Simulation summary

A Zn atom (bonded to 4 O; 3.82 Å from the defect) (the lower in coupling of 2 such) at interstitial H (charge +1; as a hydroxyl; nearest metals Ga at 2.4 Å, In at 2.5 Å, Zn at 2.6 Å, Zn at 2.7 Å and In at 3.2 Å) in amorphous In-Ga-Zn oxide (In:Ga:Zn = 2:1:3) was studied in LAK on r²SCAN geometries (remark: such values missed their lab check; a learned potential made the glass; includes a lasting rearrangement of the glass), where its ⁶⁷Zn quadrupole coupling constant (C_Q) equals -19.8 MHz.

Within r²SCAN, a Zn atom (bonded to 4 O and 1 H; to 4 O without the defect; 1.90 Å from the defect) at interstitial H (charge -1; as H on metal; nearest metals Zn at 1.7 Å, Zn at 1.8 Å, Zn at 1.9 Å, Zn at 2.6 Å and Zn at 3.3 Å) in amorphous gallium-zinc oxide (1:2 Ga:Zn) (remark: such values missed their lab check; a learned potential made the glass; usually not the lowest form at this charge) is found to have a ⁶⁷Zn quadrupole coupling constant (C_Q) of 14.3 MHz and an electric field gradient asymmetry parameter of 0.37.

Within HSE06 on r²SCAN+rVV10 geometries, the 180° domain wall on (110) in polar orthorhombic (Pca21) Hf0.75Zr0.25O2 (a twin that exchanges a and b, by the operation (b,-a,-c), cations ordered with one Zr in each 12-atom cell) (remark: not checked against measurements) is found to have a computed band gap Eg (of a single domain, on the supercell's k-mesh) of 5.8 eV, a computed band gap Eg (with the walls, on the supercell's k-mesh) of 5.7 eV, a valence band maximum referenced to the monodomain VBM of 0.06 eV and a conduction-band edge shift relative to a single domain of -0.04 eV.

Within r²SCAN, a regular Si-N bond near the interface of Si3N4 on the polar faces of Al0.25Ga0.75N (1.1 Å into the amorphous Si3N4 from interface 2, the N face, (000-1), of Al0.25Ga0.75N against Si3N4, total charge 0, reaction: Si-N + H2O → Si-OH + H-N) (remark: one path at one site in one model; the bonds that change differ from those named; an end point may not be fully relaxed; may include a change elsewhere in the stack; the path dips below its end; not checked against measurements) is found to have a FS energy referenced to the separated reactants, neutral site and gas-phase H2O of -0.22 eV.

Within r²SCAN+rVV10//rev-vdW-DF2, HCOOH* dissociation to COOH* and H* on the Ir(111) surface at a Cp precoverage of 1.9 nm⁻² (simulation cell of 1.61 nm² in the surface plane) (remark: the same calculation in rev-vdW-DF2 missed its lab check on clean surfaces' barriers; the layer has a lower arrangement that the search missed; any barrier to entering the layer is left out) is found to have a transition-state energy relative to the gas-phase reactant of -0.32 eV.

A Mn substitutional on Hf (Mn_Hf) in ZrHfO4 [Pc, no. 7] (polar orthorhombic phase, Hf and Zr in alternate (001) planes, charge -2, spin 5/2, about C1 symmetry, nucleus: O with 2 Zr at 2.11 to 2.19 Å, 1 Mn at 2.17 Å and 1 Hf at 2.18 Å, 2.17 Å from the atom with the most spin) was studied in r²SCAN on HSE06 geometries (remark: in a test radical the isotropic part was over 25% off the all-electron value), where its ¹⁷O Fermi contact term equals -7.22 MHz and its ¹⁷O anisotropic HFCC A_aniso (A∥ = A_iso + 2A_aniso) equals -1.01 MHz.

an extra Mn atom in fluorosilicate glass (SiOF) with 7% F (net charge 0, mean of the cells) was studied in DD-PBE0 on r²SCAN geometries (remark: not checked against measurements; the glass is a bond-switching model), where its migration energy barrier to a distance of 10 Å, referenced to the lowest site equals 2.52 eV.

Within HSE06, nitrogen vacancy near the a-Al2O3/a-Si3N4 interface (site in the amorphous Si3N4 film, 1.8 Å off interface 2, CN = 3 (Si)) (remark: one site in one model; a metastable level; the glass itself may hold the carrier; this method missed its lab check; includes rebonding) is found to have a vertical transition level relative to the a-Si3N4 valence band maximum, q = +2 → +1 of 2.90 eV, an E_relax after vertical transition (+2 → +1) of 2.41 eV and an offset ΔQ of the potential energy minima in the configuration coordinate diagram, +2/+1 of 5.2 amu^½ Å.

An O atom (bonded to 1 In, 1 Ga and 1 Zn; 2.67 Å from the defect) at interstitial H (charge +1; as a hydroxyl; nearest metals In at 2.5 Å, Zn at 2.5 Å, In at 2.6 Å, In at 2.8 Å and In at 3.0 Å) in amorphous In-Ga-Zn-O (In:Ga:Zn = 4:1:1) was studied in r²SCAN (remark: not checked against measurements; a learned potential made the glass; without the cell's charged background, about 0.2 eV higher per unit of positive charge; with the core hole its sign may differ), where its initial-state oxygen 1s core-electron binding energy minus its mean value in the film without defects equals -0.21 eV and its O 1s binding energy shift in the initial-state approximation, relative to the same atom without the defect equals -0.02 eV.

WSe2 (6 layers, AbA CaC AbA CaC AbA BcB) (stacking sequence read from the bottom up, capital letters denote anions) was studied in HSE06 on r²SCAN+rVV10 geometries (remark: not checked against measurements), where its fraction of the VBM state localized on layer 6 from the bottom equals 6 %, its conduction band minimum at 0.56 of the way along Γ–K relative to the top vacuum level equals -3.675 eV, its CBM weight on layer 1 from the bottom equals 6 %, its CBM weight on layer 2 from the bottom equals 21 %, its CBM weight on layer 3 from the bottom equals 26 % and its CBM weight on layer 4 from the bottom equals 29 %.

Within PBEsol on r²SCAN geometries, Ge diffusing by the vacancy mechanism in hexagonal VN [P-6m2, no. 187] (on the N sublattice, in a pair with one N vacancy) (remark: not checked against measurements; a structure wasn't relaxed in its final electronic state) is found to have a vacancy–solute binding energy, positive for attraction of 0.46 eV.

tetragonal HfO2:Sc,V (P42/nmc, 6.25% Sc and 6.25% V relative to all cations) (zero pressure, one Hf28Sc2V2O64 SQS) was studied in r²SCAN+rVV10 (remark: the tetragonal cell is distorted, and is tetragonal only on average), where its mean Bader charge on Sc atoms equals 2.14 e, its mean Bader charge on Hf atoms equals 2.74 e, its mean Bader charge on V atoms equals 2.32 e and its mean Bader charge on O atoms equals -1.34 e.

Within HSE06, interstitial O atom in the vicinity of the a-ZrO2/a-Al2O3 interface (located 2.7 Å from interface 1 within a-Al2O3, at q = +2 bonded to 1 Al + 1 O, at q = -2 bonded to 2 Al + 1 Zr) (remark: one site in one model; a metastable level; this method missed its lab check; includes rebonding) is found to have an offset ΔQ of the potential energy minima in the configuration coordinate diagram, +2/+1 of 12.9 amu^½ Å.

Within DD-r²SCAN, a pair made of H in an interstitial position and an Al substitutional on Si (H_i–Al_Si) in beta-Si3N4 (net magnetization 0 μB (q = 0), 1 μB (q = -1), metastable geometry for q = -1) (remark: one charge is never the lowest (negative U)) is found to have a (0/−1) thermodynamic transition level above the valence band edge of 6.29 eV and a (0/−1) thermodynamic transition level below the conduction band edge of 0.66 eV.

Within HSE06, a Ga substitutional on Pb (Ga_Pb) in B1 PbSe (remark: spin-orbit coupling matters here, and is left out; this method missed its lab check) is found to have a (+1/−1) thermodynamic transition level above the valence band edge of 0.48 eV and a (+1/−1) thermodynamic transition level below the conduction band edge of 0.24 eV.

the silyl-transfer reaction MoBr4 + SiH2Cl2 → Mo(SiHCl2)Br3 + HBr in the gas phase was studied in transition-state theory with Eckart tunneling on ωB97M-V//ωB97X-D3(BJ) (ωB97X-V for some structures) (remark: not checked against measurements), where its log10 P_rxn (per collision, T = 100 °C, high-pressure limit) equals -23.9, its log10 P_rxn (per collision, T = 200 °C, high-pressure limit) equals -19.8, its log10 P_rxn (per collision, T = 300 °C, high-pressure limit) equals -17.1 and its log10 P_rxn (per collision, T = 400 °C, high-pressure limit) equals -15.2.

Within ωB97M-V/SMD//B3LYP-D4, F⁻/NH4⁺ attack on the Si–O bond of Si(NH2)2(OH)–OSiH3 (SiON cluster model) in water (with 3 extra water molecules treated explicitly, 1 mol L⁻¹ preassembled etchant, via an associative pathway) (remark: this method missed its lab check) is found to have an electronic energy ΔE of the third reaction intermediate (adduct) measured from the separated reactants of -114.4 kJ mol⁻¹, a ΔEel(separated reactants → TS4, Si–O scission) of -35.3 kJ mol⁻¹ and an electronic energy of the post-reaction complex with respect to the separated reactants of -68.7 kJ mol⁻¹.

Within transition-state theory on RPBE with PBEsol's prefactor, an isolated Mn adatom at the A-type step (square microfacet) of Rh(111) (remark: the same calculation in r2SCAN+rVV10 missed its lab check on barriers) is found to have a per-path rate constant for interlayer hopping down the step at 25 °C of 210000 s⁻¹, a per-path rate constant for interlayer hopping down the step at 100 °C of 5.2e+06 s⁻¹, a per-path rate constant for interlayer hopping down the step at 250 °C of 2e+08 s⁻¹ and a per-path rate constant for interlayer hopping down the step at 400 °C of 1.6e+09 s⁻¹.

the reaction Mo(PhEt)2(g) + 32 H2O(g) → Mo(s) + 16 CO2(g) + 42 H2(g) (PhEt: ethylbenzene) was studied in ωB97M-V with measured sublimation enthalpies (remark: this method missed its lab check), where its 298 K reaction enthalpy equals 13.41 eV.

V_O + H near the interface of amorphous HfO2 on single-layer WS2 (1.1 Å into the a-HfO2 from interface 1) was studied in r²SCAN+rVV10 (remark: one site in one model; the passivant doesn't stay bonded at the defect; includes a wider rearrangement of the stack; the same calculation in HSE06 missed its lab check), where its +3/+1 transition energy above the valence-band top of single-layer WS2 equals 1.59 eV.

A Ga atom (bonded to 4 O at 1.82 to 1.89 Å) in amorphous In-Ga-Zn-O (In:Ga:Zn = 5:1:3) (non-defective cell, melt-quench realization 6) was studied in r²SCAN with semicore states (remark: such values missed their lab check; a learned potential made the glass), where its gallium-71 quadrupolar coupling C_Q equals 23.2 MHz.

interstitial K near the interface of Si4O5N2 on Si(001) (0.3 Å into the Si from interface 2, bonded to 1 H + 2 N + 6 O at charge +1, bonded to 1 H + 2 N + 2 O + 2 Si at charge -1, Fermi level at the VBM of Si, against bcc K) was studied in r²SCAN (remark: one site in one model; includes a wider rearrangement of the stack; not checked against measurements), where its defect formation energy E_f for q = 0 equals 2.91 eV and its defect formation energy E_f for q = -1 equals 3.75 eV.

A pair made of a Zn substitutional on Ga and an In substitutional on Ga (Zn_Ga–In_Ga) in beta-Ga2O3 (defect charge 0, electron spin 1/2, sites Ga (CN 4, ⟨Ga–O⟩ = 1.84 Å) and Ga (CN 6, ⟨Ga–O⟩ = 2.00 Å), point symmetry close to Cs) was studied in PBEsol on HSE06 geometries, where its total net spin on gallium atoms equals -0.01 electrons, its total net spin on indium atoms equals 0.00 electrons, its total net spin on oxygen atoms equals 0.96 electrons and its total net spin on zinc atoms equals 0.05 electrons.

Within DD-RSH-CAM, Sn on Se's site in Zn4SeS3 [P-43m] (an ordered alloy) is found to have a (+4/+1) thermodynamic transition level above the valence band edge of 1.23 eV, a (+4/+1) thermodynamic transition level below the conduction band edge of 2.47 eV, a (+1/0) thermodynamic transition level above the valence band edge of 1.89 eV, a (+1/0) thermodynamic transition level below the conduction band edge of 1.81 eV, a (0/−1) thermodynamic transition level above the valence band edge of 2.55 eV and a (0/−1) thermodynamic transition level below the conduction band edge of 1.16 eV.